DFT results

At the optB88-vdW//r2SCAN+rVV10 level, the reaction OH* + BuPO3H2 → O2P(OH)Bu* + H2O (BuPO3H2 = butylphosphonic acid) on wurtzite CoO(0001) with 5.7 bridging OH per nm² (a model of cobalt's native oxide) (1.40 nm² cell) (remark: not checked against measurements; this method nearly closes the oxide's gap) shows a final-state energy with products adsorbed, relative to reactants at infinite separation of -2.48 eV, a reaction energy including product desorption, relative to the separated reactants of -1.29 eV and an energy of desorption of the volatile product of 1.19 eV. According to r2SCAN+rVV10//rev-vdW-DF2, the reaction SiF4* → SiF3* + F* on Si-terminated CoSi2(111) (remark: not checked against measurements) has a reaction energy at infinite separation of the adsorbed species of -0.56 eV. At the RPBE//rev-vdW-DF2 level, SiBrCl* → SiBr* + Cl* on the Si-terminated Mo₃Si(110) surface (remark: not checked against measurements) shows a reaction energy at infinite separation of the adsorbed species of 0.01 eV. According to r2SCAN+rVV10//rev-vdW-DF2, *BHCl → *BCl + *H over Ru(0001) (remark: not checked against measurements) has a reaction energy at infinite separation of the adsorbed species of -0.19 eV.